Nb2Pd4Pt (No. 12); DFT-r2SCAN; unscreened plasma energy of free electrons 3.39 eV; least unscreened plasma energy over polarisations 2.77 eV; lowest plasmon 22.27 eV; sunlight absorbed by an opaque piece 42 %; daylight through a 10 nm film 15 %; width of hyperbolic range 0.00 eV
MoCrAl (No. 107); DFT-r2SCAN; unscreened plasma energy of free electrons 2.45 eV; least unscreened plasma energy over polarisations 2.02 eV; lowest plasmon 19.65 eV; sunlight absorbed by an opaque piece 45 %; daylight through a 10 nm film 14 %; width of hyperbolic range 0.00 eV